DFT results

Calculations on a Ga atom (bonded to 5 O; 3.75 Å from the defect) at interstitial H (charge -1; as H on metal; nearest metals Ga at 1.7 Å, In at 1.9 Å, In at 2.9 Å, In at 3.2 Å and Ga at 3.6 Å) in amorphous indium gallium oxide with an atomic In:Ga ratio of 2:1 with LAK on r²SCAN geometries (remark: such values missed their lab check; a learned potential made the glass; usually not the lowest form at this charge; the sign means little, as η is near 1) yield a gallium-71 quadrupolar coupling C_Q of 13.6 MHz.

Calculations on a Ga atom (bonded to 4 O; to 5 O without the defect; 2.27 Å from the defect) at an O vacancy (charge 0; the missing O was bonded to 3 Ga; nearest metals Ga at 2.2 Å, Ga at 2.3 Å, Ga at 2.3 Å, Zn at 2.8 Å and Ga at 3.1 Å) in non-crystalline In–Ga–Zn oxide with [In]:[Ga]:[Zn] = 1:4:1 with DFT-r2SCAN (remark: such values missed their lab check; a learned potential made the glass; includes a lasting rearrangement of the glass) yield a gallium-71 quadrupolar coupling C_Q of 14.3 MHz and an EFG asymmetry parameter η of 0.72.

With DFT-r2SCAN, we obtain for a Ga atom (bonded to 5 O; to 4 O without the defect; 2.48 Å from the defect) at interstitial H (charge +1; as a hydroxyl; nearest metals Ga at 2.4 Å, Ga at 2.5 Å, Ga at 2.8 Å, Ga at 3.0 Å and Ga at 3.1 Å) in a-Ga<sub>2</sub>O<sub>3</sub> (remark: such values missed their lab check; a learned potential made the glass; includes a lasting rearrangement of the glass) a gallium-71 quadrupolar coupling C_Q of -27.1 MHz and an EFG asymmetry parameter η of 0.31.

Calculations on a Ga atom (bonded to 5 O; 2.61 Å from the defect) at an O vacancy with one H 2.4 Å away (charge -1; as H on metal; the missing O was bonded to 1 In and 2 Ga; the metals nearest to the vacant site are Ga at 1.3 Å, In at 1.9 Å, Ga at 2.2 Å, Ga at 3.6 Å and In at 3.6 Å) in amorphous indium gallium oxide with an atomic In:Ga ratio of 1:1 with HSE06 on r²SCAN geometries (remark: such values missed their lab check; a learned potential made the glass; metals trap two of the electrons, and in HSE06 such forms are almost never as stable as charge +1) yield a gallium-71 quadrupolar coupling C_Q of -21.2 MHz.

With HSE06 on r²SCAN geometries, we obtain for a Ga atom (bonded to 4 O; 3.31 Å from the defect) at an O vacancy holding one H (charge +1; as H on metal; the missing O was bonded to 2 Ga and 2 Zn; nearest metals Ga at 1.7 Å, Ga at 2.2 Å, Zn at 2.5 Å, Zn at 2.5 Å and Zn at 2.9 Å) in amorphous Ga-Zn oxide (Ga:Zn = 2:1) (remark: such values missed their lab check; a learned potential made the glass) a gallium-71 quadrupolar coupling C_Q of 14.6 MHz.

Calculations on a Ga atom (bonded to 4 O; to 5 O without the defect; 2.44 Å from the defect) at an O vacancy (charge +2; the missing O was bonded to 2 Ga and 1 Zn; nearest metals Zn at 2.2 Å, Ga at 2.4 Å, Ga at 2.9 Å, Zn at 3.3 Å and Ga at 3.3 Å) in amorphous gallium zinc oxide with an atomic Ga:Zn ratio of 5:1 with HSE06 on r²SCAN geometries (remark: such values missed their lab check; a learned potential made the glass; includes a lasting rearrangement of the glass) yield a gallium-71 quadrupolar coupling C_Q of 16.8 MHz.

With LAK on r²SCAN geometries, we obtain for a Ga atom (bonded to 5 O at 1.84 to 2.05 Å) in amorphous In-Ga oxide (In:Ga = 1:5) (defect-free, quenched sample 8) (remark: such values missed their lab check; a learned potential made the glass) a gallium-71 quadrupolar coupling C_Q of -11.9 MHz.

With HSE06 on r²SCAN geometries, we obtain for a Ga atom (with a share of the trapped electrons; neighbours O at 1.87, 1.90 and 1.92 Å; nearest metal Zn at 2.32 Å; 4.51 Å from the defect) at interstitial H (charge -1; as a hydroxyl; nearest metals Zn at 2.3 Å, Zn at 2.4 Å, Ga at 2.6 Å, Zn at 2.9 Å and Ga at 2.9 Å) in amorphous gallium zinc oxide with an atomic Ga:Zn ratio of 1:1 (remark: such values missed their lab check; a learned potential made the glass; metals trap two of the electrons; includes a lasting rearrangement of the glass) a gallium-71 quadrupolar coupling C_Q of -26.7 MHz and an EFG asymmetry parameter η of 0.48.

With HSE06 on r²SCAN geometries, we obtain for a Ga atom (bonded to 4 O; 3.83 Å from the defect) at an O vacancy (charge +2; the missing O was bonded to 1 Ga and 3 Zn; nearest metals Zn at 2.2 Å, Zn at 2.3 Å, Zn at 2.3 Å, Ga at 2.7 Å and Zn at 3.2 Å) in amorphous In-Ga-Zn oxide (In:Ga:Zn = 1:1:2) (remark: such values missed their lab check; a learned potential made the glass; the sign means little, as η is near 1) a gallium-71 quadrupolar coupling C_Q of -19.1 MHz.

With HSE06 on r²SCAN geometries, we obtain for a Ga atom (neighbours O at 1.83, 1.87, 1.93, 2.03 and 2.09 Å; nearest metal Ga at 3.01 Å; 2.85 Å from the defect) at interstitial H (charge +1; as a hydroxyl; nearest metals Ga at 2.6 Å, Ga at 2.6 Å, In at 2.7 Å, Zn at 2.8 Å and Ga at 2.8 Å) in non-crystalline In–Ga–Zn oxide with [In]:[Ga]:[Zn] = 2:3:1 (remark: such values missed their lab check; a learned potential made the glass; includes a lasting rearrangement of the glass) a gallium-71 quadrupolar coupling C_Q of 16.1 MHz and an EFG asymmetry parameter η of 0.74.

Calculations on a Ga atom (bonded to 4 O; 2.80 Å from the defect) at an O vacancy holding one H (charge +1; as H on metal; the missing O was bonded to 1 In, 2 Ga and 1 Zn; nearest metals Ga at 1.8 Å, In at 2.0 Å, Ga at 2.6 Å, Zn at 3.1 Å and Ga at 3.2 Å) in amorphous In-Ga-Zn oxide (In:Ga:Zn = 3:2:1) with LAK on r²SCAN geometries (remark: such values missed their lab check; a learned potential made the glass) yield a gallium-71 quadrupolar coupling C_Q of 9.1 MHz.

With r²SCAN with semicore states, we obtain for a Ga atom (bonded to 4 O at 1.82 to 1.91 Å) in non-crystalline In–Ga–Zn oxide with [In]:[Ga]:[Zn] = 1:3:2 (defect-free, quenched sample 6) (remark: such values missed their lab check; a learned potential made the glass) a gallium-71 quadrupolar coupling C_Q of 19.0 MHz.